With r2SCAN meta-GGA, we obtain for an O atom (bonded to 1 In and 3 Zn; 2.83 Å from the defect) at an O vacancy holding two H (charge 0; as two H on metals; the missing O was bonded to 1 In and 3 Zn; nearest metals Zn at 1.9 Å, Zn at 2.1 Å, Zn at 2.3 Å, In at 2.6 Å and Zn at 3.1 Å) in amorphous In-Ga-Zn oxide (In:Ga:Zn = 1:1:4) (remark: such values missed their lab check; a learned potential made the glass) a ¹⁷O quadrupolar coupling constant C_Q of 3.10 MHz and an EFG asymmetry parameter η of 0.52.

With dielectric-dependent r²SCAN hybrid on r²SCAN geometries, we obtain for the 90° basal-plane Shockley partial in zinc(II) oxide [No. 186] (Burgers vector 1/3⟨1-100⟩, line along ⟨11-20⟩, glide plane (0001), core structure: glide set, unreconstructed, dipole array with cores 15 Å apart) (remark: not checked against measurements; the cell has little or no gap, so it may not be converged; an electronic state is unsure) a total energy per unit length of dislocation line, E_core + E_el + E_SF, O/Zn core average of 0.857 eV/Å.

Calculations on polar orthorhombic (Pca21) Hf0.25Zr0.75O2 with uncompensated vacancies on 3.12% of the O sites (stress-free, one quasi-random Zr24Hf8O62 cell, uniform polarization reversal with oxygen crossing the cation planes, through Pbcm) with HSE06 on r²SCAN+rVV10 geometries (remark: not checked against measurements) yield an activation barrier for ferroelectric switching of 156.9 meV per formula unit.

Calculations on tetragonal (P42/nmc) Hf0.5Zr0.5O2 with Ga on 6.25% of the cation sites and compensating vacancies on 1.56% of the O sites (clamped to the polar phase's (111) plane at -2% biaxial strain, in its own lowest orientation, one quasi-random Hf15Zr15Ga2O63 cell) with r²SCAN+rVV10 (remark: not checked against measurements; the tetragonal cell is distorted, and is tetragonal only on average) yield a calculated E_g (counting any defect levels) of 4.55 eV.

With r²SCAN + Landauer transport, we obtain for the fcc-Cu(111)/C40-NbSi2(0001) interface (bottom-to-top order, 4:1 surface-cell match, maximum strain 2.7%, 28° twist between close-packed rows of successive crystals) (remark: this method missed its lab check on sharp joins of pure metals; an idealized interface; it has moments that may be an artifact) an area-normalized resistance of 5.00 fΩ m², a R̄ (incident from bottom Cu) of 87.1 %, an average electron reflection probability on incidence from the upper NbSi2 of 57.3 % and an area-normalised Landauer conductance, G/A of 0.1446 ×10¹⁵ S/m².

With r²SCAN+rVV10//rev-vdW-DF2, we obtain for the loss of one Cl atom from adsorbed Zn(C2H5)Cl to the Ir(111) surface, leaving Zn(C2H5)* and Cl* (remark: this method puts whole depositions too far uphill; a bond is so stretched that an adsorbate may be little more than its pieces) a ΔE of reaction with adsorbates at infinite separation of -0.27 eV.

Calculations on Si (Fd-3m) with Tl on 1.56% of the Si sites (7.7×10²⁰ cm⁻³) (periodic array of neutral dopants, at the undoped r2SCAN lattice, no spin-orbit coupling) with TASK on r²SCAN geometries (remark: the same calculation in HSE06 missed its lab check; the mass is rough, as the band is strongly mixed) yield an optical effective mass of the valence-band holes of 0.346 m₀ and an ω_p (unscreened) of 1.76 eV.

With PBE0-D3(BJ), we obtain for the gas-phase reaction SbF → Sb + F a bond dissociation enthalpy (BDE) at 298 K of 397.4 kJ/mol and a reaction entropy at a temperature of 298 K and a pressure of 1 bar of 99 J/(mol K).